formula & case & theory & remark & algebraically smallest eigenvalue of Pij, the elastic dipole tensor, in the +1 charge state with EF at the valence-band edge (positive if the crystal expands) [eV] & elastic dipole P_mid (intermediate eigenvalue, positive for outward expansion of the crystal), charge +1, EF = VBM [eV] & maximum principal elastic dipole, charge +1, EF − E_VBM = 0 (positive for expansion) [eV] \\
\hline
θ-alumina & substitutional Si on the Al site next to substitutional Mg on the Al site (Si_{Al}–Mg_{Al}), charge-state-specific ground-state geometry & HSEsol & the supercell may bias an open shell's anisotropy; not checked against measurements & 0.4 & 5.7 & 8.3 \\